{"compound": "MgCdHg2Se4", "space_group": "I-42m", "system": "Ag_Cd defect, site fraction 1/4", "method": "GGA-PBEsol", "substitution energy [eV]": 1.7}
{"compound": "Al8C3N4", "space_group": "R-3m", "system": "Cl substituting for C (4-fold site), 1 in 12", "method": "GGA-PBEsol", "substitution energy [eV]": 1.1}
{"compound": "Sc3PdNi2", "space_group": "P4/mmm", "system": "Co_Ni defect, site fraction 1/8", "method": "LDA", "remark": "doubtful: it includes the strain energy of another functional's geometry", "substitution energy [eV]": 0.2}
{"compound": "In5GaP5Sb", "space_group": "Pmm2", "system": "Si_P defect (site 3 of 5), site fraction 1/20", "method": "LDA", "remark": "doubtful: it includes the strain energy of another functional's geometry", "substitution energy [eV]": 1.4}
{"compound": "BiNiF6", "space_group": "R-3", "system": "Mn_Ni defect, site fraction 1/4", "method": "GGA-PBEsol", "substitution energy [eV]": -3.7}
{"compound": "Ga3Al3N2P4", "space_group": "Pm", "system": "Pb_Ga defect (next to 3 N), site fraction 1/6", "method": "PET-OMAD-S (machine-learned potential)", "substitution energy [eV]": 2.0}
{"compound": "RbK2I3", "space_group": "Immm", "system": "Sr_K defect, site fraction 1/10", "method": "PET-MAD-S 1.6 (machine-learned potential)", "substitution energy [eV]": -0.5}
{"compound": "Y3Zn2Ga4", "space_group": "C2/m", "system": "Zr_Y defect (site 2 of 2), site fraction 1/9", "method": "r2SCAN+SOC", "substitution energy [eV]": 0.5}
{"compound": "Ga5As3Se3", "space_group": "Pmm2", "system": "Te_As defect (site 1 of 2), site fraction 1/12", "method": "GGA-PBEsol", "remark": "doubtful", "substitution energy [eV]": 1.0}
{"compound": "La4GeAs2", "space_group": "I-42d", "system": "P_As defect, site fraction 1/8", "method": "HSE", "remark": "doubtful: it includes the strain energy of another functional's geometry", "substitution energy [eV]": 0.1}
{"compound": "ScCoFeSi2", "space_group": "I-4m2", "system": "Os substituting for Fe, 1 in 5", "method": "HSE", "remark": "doubtful: it includes the strain energy of another functional's geometry", "substitution energy [eV]": -1.3}
{"compound": "Co2AlSi2", "space_group": "P-3m1", "system": "Sn substituting for Si, 1 in 18", "method": "r2SCAN+SOC", "remark": "doubtful: it includes the strain energy of another functional's geometry", "substitution energy [eV]": 1.6}
{"compound": "Nb3S4", "space_group": "P6_3/m", "system": "N_S defect (6-fold site), site fraction 1/16", "method": "BEEF-vdW", "remark": "doubtful: it includes the strain energy of another functional's geometry", "substitution energy [eV]": 1.3}
{"compound": "LaPd4ZnAl2", "space_group": "R-3m", "system": "Cd_Zn defect, site fraction 1/4", "method": "MACE-MPA-0 (machine-learned potential)", "substitution energy [eV]": 0.8}
{"compound": "Ga5AlSb6", "space_group": "Pm", "system": "As_Sb defect (site 5 of 6), site fraction 1/12", "method": "TM", "remark": "doubtful: it includes the strain energy of another functional's geometry", "substitution energy [eV]": -0.3}
{"compound": "RhTe6Br3", "space_group": "R-3c", "system": "I substituting for Br, 1 in 12", "method": "LDA", "remark": "doubtful: it includes the strain energy of another functional's geometry", "substitution energy [eV]": 0.3}
{"compound": "MoN", "space_group": "P31c", "system": "Zn_Mo defect (site 1 of 2), site fraction 1/24", "method": "MS1", "remark": "doubtful: it includes the strain energy of another functional's geometry", "substitution energy [eV]": 1.7}
{"compound": "V3P", "space_group": "Pm-3n", "system": "As_P defect, site fraction 1/8", "method": "HSE", "substitution energy [eV]": 0.8}
{"compound": "La2Rh4Ge3Si", "space_group": "P-4m2", "system": "Au_Rh defect (site 1 of 3), site fraction 1/16", "method": "PET-MAD-S 1.6 (machine-learned potential)", "substitution energy [eV]": 1.1}
{"compound": "ThIn2PbTe4", "space_group": "P2/m", "system": "Br_Te defect (next to 3 In, 2 Pb and 1 Th), site fraction 1/16", "method": "GGA-PBEsol", "remark": "doubtful", "substitution energy [eV]": -0.5}
{"compound": "La2PdCu3Sn4", "space_group": "C222", "system": "Bi substituting for Sn (site 2 of 3), 1 in 12", "method": "r²SCAN", "substitution energy [eV]": 0.4}
{"compound": "ZnN6", "space_group": "P1", "system": "Al_Zn defect, site fraction 1/4", "method": "r2SCAN+D4", "remark": "doubtful: the cells may differ in a second way, such as a distortion that only some of them made, so their differences needn't come from the stated change", "substitution energy [eV]": -0.5}
{"compound": "Hf4Zr3Ti", "space_group": "Pmn21", "system": "Na substituting for Zr (site 1 of 2), 1 in 12", "method": "GGA-PBEsol", "substitution energy [eV]": 2.0}
{"compound": "Pb4SnS3Se2", "space_group": "Imm2", "system": "Bi_Pb defect (site 4 of 4), site fraction 1/12", "method": "r²SCAN", "substitution energy [eV]": 1.2}